Simulation summary

* GeSi4 (I-4m2), neutral Si vacancy (site 2 of 5), 50-atom cell: LDA net spin moment of the cell 0.069 μB, largest spin moment on one atom 0.011 μB
* Zr2BN (Cmcm), (001) surface, 6.4 Å film: r²SCAN work function 3.4 eV
* trigonal TaWMo2C4(11-20) surface (P3m1, #156), 7.3 Å thick: LDA density of states within about 0.2 eV of the Fermi level 0.571 states/eV per atom
* monoclinic Cd3Ga2HfO8 (Cm, #8), Vac_{O}⁰ (site 2 of 8), 28-atom cell, μ_i = μ_i(pure element): r2SCAN+D3(BJ)-ATM formation energy 5.4 eV
* chalcopyrite zinc tin arsenide, Sc_{Zn}, substitution level 1/8: r²SCAN lattice constant a 5.917 Å, lattice constant c 11.84 Å, mean distance from the doped site to its 4 nearest neighbours 2.620 Å, change in volume per atom 2.372 %
* BiRu3O6 (R3), Pb substituting for Ru (site 2 of 3), 1 in 9: r2SCAN+rVV10 substitution energy 0.2 eV
* Hf4CN2 (I-4m2): r²SCAN density of states within about 0.4 eV of the Fermi level 0.467 states/eV per atom
* Fe6PtPdNi4 (P4mm), Ag substituting for Ni (site 1 of 4), 12.5% Ag: optB86b-vdW density of states within about 0.4 eV of the Fermi level 0.828 states/eV per atom, spin polarisation near the Fermi level -47.56 %, net spin moment of the cell 37.96 μB, largest spin moment on one atom 2.718 μB